With DFT-PBEsol, we obtain for Pt3Ni3GeSi2 (I-4m2) (+0.75% biaxial strain in the (001) plane) a volume per atom of 14.3 Å^3/atom.
Calculations on PbLi2NAs (P4/mmm, No. 123) ((001)-plane biaxial strain: -1%) with MACE-MPA-0 (machine-learned potential) yield a softest optical mode frequency at q = 0 (negative if unstable) of -63.06 cm⁻¹.